DFT results

Q: What does r²SCAN+rVV10 give for triclinic C14H18N2OS (space group #2)?
A: The mean Bader basin volume (C) is 9.1 Å³, the mean Bader basin volume (H) is 6.3 Å³, the mean Bader basin volume (O) is 17.8 Å³, the mean Bader basin volume (N) is 13.3 Å³ and the mean Bader basin volume (S) is 31.2 Å³.

Q: What does r²SCAN+rVV10 give for triclinic C9H12BrNO3S (space group #2)?
A: The mean Bader basin volume (C) is 8.7 Å³, the mean Bader basin volume (H) is 6.2 Å³, the mean Bader basin volume (O) is 16.8 Å³, the mean Bader basin volume (N) is 11.5 Å³, the mean Bader basin volume (S) is 5.6 Å³ and the mean Bader basin volume (Br) is 34.0 Å³.

Q: What does DFT (r2SCAN) give for orthorhombic SbO(PO4) (space group #70)?
A: The mean Bader basin volume (Sb) is 8.7 Å³, the mean Bader basin volume (P) is 2.7 Å³ and the mean Bader basin volume (O) is 14.6 Å³.

Q: What does DFT (r2SCAN) give for orthorhombic FeOTe (space group #65)?
A: The mean Bader basin volume (Fe) is 10.2 Å³, the mean Bader basin volume (O) is 13.0 Å³ and the mean Bader basin volume (Te) is 27.8 Å³.

Task: estimate the DFT (r2SCAN) result for tetragonal BaIrZnIn2 (space group #123).
Answer: mean Bader basin volume (Ba) 29.9 Å³, mean Bader basin volume (Ir) 26.6 Å³, mean Bader basin volume (Zn) 21.1 Å³ and mean Bader basin volume (In) 27.3 Å³

Q: What does DFT (r2SCAN) give for monoclinic CaPd2In2 (space group #11)?
A: The mean Bader basin volume (Ca) is 14.1 Å³, the mean Bader basin volume (Pd) is 24.1 Å³ and the mean Bader basin volume (In) is 23.1 Å³.

Q: What does DFT (r2SCAN) give for cubic Ho3Co4Ge13 (space group #223)?
A: The mean Bader basin volume (Ho) is 15.1 Å³, the mean Bader basin volume (Co) is 12.8 Å³ and the mean Bader basin volume (Ge) is 17.9 Å³.

Task: estimate the r²SCAN+rVV10 result for Y6As2Te3S (space group C2/m).
Answer: mean Bader basin volume (Y) 16.3 Å³, mean Bader basin volume (As) 33.5 Å³, mean Bader basin volume (Te) 39.6 Å³ and mean Bader basin volume (S) 28.6 Å³

Q: What does r²SCAN+U give for tetragonal Ba2HoCu3O6 (space group #123)?
A: The mean Bader basin volume (Ba) is 23.6 Å³, the mean Bader basin volume (Ho) is 12.3 Å³, the mean Bader basin volume (Cu) is 13.7 Å³ and the mean Bader basin volume (O) is 12.5 Å³.

Task: estimate the DFT (r2SCAN) result for tetragonal MnNi6Ge (space group #123).
Answer: mean Bader basin volume (Mn) 10.0 Å³, mean Bader basin volume (Ni) 11.1 Å³ and mean Bader basin volume (Ge) 12.5 Å³

Q: What does DFT (r2SCAN) give for Rb3LiCd2F9 (space group P-3m1)?
A: The mean Bader basin volume (Rb) is 23.6 Å³, the mean Bader basin volume (Li) is 3.1 Å³, the mean Bader basin volume (Cd) is 12.9 Å³ and the mean Bader basin volume (F) is 14.8 Å³.

Q: What does DFT (r2SCAN) give for orthorhombic CaPd2Ag10 (space group #69)?
A: The mean Bader basin volume (Ca) is 14.9 Å³, the mean Bader basin volume (Pd) is 18.1 Å³ and the mean Bader basin volume (Ag) is 19.0 Å³.

Q: What does r²SCAN+U give for triclinic Tl2CoMnCl6 (space group #2)?
A: The mean Bader basin volume (Tl) is 30.1 Å³, the mean Bader basin volume (Co) is 10.6 Å³, the mean Bader basin volume (Mn) is 11.0 Å³ and the mean Bader basin volume (Cl) is 27.0 Å³.

Q: What does DFT (r2SCAN) give for tetragonal SrEuCl2F2 (space group #99)?
A: The mean Bader basin volume (Sr) is 16.8 Å³, the mean Bader basin volume (Eu) is 18.4 Å³, the mean Bader basin volume (Cl) is 28.1 Å³ and the mean Bader basin volume (F) is 13.1 Å³.

Q: What does DFT (r2SCAN) give for Y2Pd3AuGe4 (space group P-4m2)?
A: The mean Bader basin volume (Y) is 16.2 Å³, the mean Bader basin volume (Pd) is 20.4 Å³, the mean Bader basin volume (Au) is 22.2 Å³ and the mean Bader basin volume (Ge) is 17.6 Å³.

Q: What does r²SCAN+rVV10 give for monoclinic C20H14BN (space group #4)?
A: The mean Bader basin volume (C) is 11.2 Å³, the mean Bader basin volume (H) is 6.4 Å³, the mean Bader basin volume (B) is 2.8 Å³ and the mean Bader basin volume (N) is 12.5 Å³.